Simulation summary

Bi2OS2 (Ibam, no. 72), [100], [001] shear strain component = +1.5% | PBEsol | average high-frequency dielectric constant: 14.98 | n∞ (orientational average): 3.870
Pb6HgSe7 (I4/mmm, no. 139) | HSE06 | E_form: -0.52 eV per atom
Sc3Pd2Cu (P4/mmm, no. 123) | PBEsol | bulk modulus B: 114 GPa
Mg2LaTaSe6 (R-3, no. 148) | PBEsol | calculated minimum direct band gap: 0.641 eV